When AgCu3Ni2Sn2 [Pmm2] is calculated with PET-OMat-S (machine-learned potential) (remark: without LO-TO splitting), the highest optical phonon frequency at Γ is 206 cm⁻¹.

We ran EAM (force field) on TiTa2Al9 [Fmmm] (+1% equibiaxial strain in (001)) (remark: without LO-TO splitting) and found that its highest optical phonon frequency at Γ is 303 cm⁻¹.

We ran SevenNet-0 (machine-learned potential) on WO3 [P4/nmm] (-3% biaxial strain in the (001) plane, other dimensions held) (remark: without LO-TO splitting) and found that its highest optical phonon frequency at Γ is 1110 cm⁻¹.

When LaYO3 [P-3m1] (+2.4% equibiaxial strain in (0001)) is calculated with LDA (remark: without LO-TO splitting), the highest optical phonon frequency at Γ is 558 cm⁻¹.